Calculated properties

BaScAs in P4/nmm, no. 129 by r²SCAN+rVV10 → DOS(EF) 0.73 per eV per atom